Simulation summary

the reaction CHCCHCHCO* → CHCCHCHC* + O* on Ir(100); r²SCAN+rVV10//rev-vdW-DF2 (remark: the same calculation in rev-vdW-DF2 missed its lab check); activation barrier from the adsorbed reactant 0.81 eV
CH₃CH(CH₃)OH* → CH₃CH(CH₃)O* + H* on Rh(111) precovered with 9.9 F/nm², 1.01 nm² cell; r²SCAN+rVV10//rev-vdW-DF2 (remark: the same calculation in rev-vdW-DF2 missed its lab check on clean surfaces' barriers; the slab's lower magnetic state isn't used); activation barrier from the adsorbed reactant 1.90 eV; energy of the transition state less that on the clean surface, both relative to the gas 0.22 eV
reaction cyclo[C(CH2CH3)CH2CH2CHCH]* → EtCpH* + H* on Al-terminated Ni2Al3(10-11), EtCpH: 1-ethylcyclopentadiene; rev-vdW-DF2 (remark: this method missed its lab check); activation barrier from the adsorbed reactant 1.10 eV
elementary step SiH₃N(CH₃)₂* ⟶ N(CH₃)₂* + SiH₃* on Mo₃Si(110) (Si termination) precovered with 3.0 CO/nm², 1.35 nm² cell; RPBE//rev-vdW-DF2; activation barrier from the adsorbed reactant 1.60 eV; energy of the transition state relative to the gas-phase reactant 0.57 eV; energy of the transition state less that on the clean surface, both relative to the gas 0.08 eV
the reaction Zr(CH3)2Cp2* → Zr(CH3)2(Cp)* + (Cp)* on Al-terminated D023-ZrAl3(110); optB88-vdW//rev-vdW-DF2 (remark: the same calculation in rev-vdW-DF2 missed its lab check; the barrier may be far too high, as the path may not begin at the reactant's lowest pose; the saddle is mainly another motion than the bond's breaking); activation barrier from the adsorbed reactant 1.29 eV; energy of the transition state relative to the gas-phase reactant 0.46 eV
the reaction Ru(Me-amd)2(CO)2* → Ru(CH3NC(CH3)NCH2)(Me-amd)(CO)2* + H* on Ru(0001) precovered with 1.3 Me-amd per nm², 1.59 nm² cell, Me-amd: N,N'-dimethylacetamidinate; RPBE//rev-vdW-DF2 (remark: the search may have missed a lower arrangement of the layer); activation barrier from the adsorbed reactant 0.48 eV; energy of the transition state relative to the gas-phase reactant 0.43 eV
CHCHCCH(ads) → C₂H₂(ads) + CHC(ads) on mixed-terminated (Hf/N) HfN(100); r²SCAN+rVV10//rev-vdW-DF2 (remark: the same calculation in rev-vdW-DF2 missed its lab check); activation barrier from the adsorbed reactant 1.35 eV
elementary step SiH₂I₂* → SiH₂I* + I* over Ni/Si-terminated NiSi(111) with 7.8 Ni adatoms per nm², 1.16 nm² cell; r²SCAN+rVV10//rev-vdW-DF2 (remark: the same calculation in rev-vdW-DF2 missed its lab check on clean surfaces' barriers; the surface itself rearranges; an adsorbate has partly split; an adsorbed state may be short-lived; it may split as it lands; the path may rise further; only an estimate, as no saddle converged; further bonds break past the saddle); activation barrier from the adsorbed reactant 0.05 eV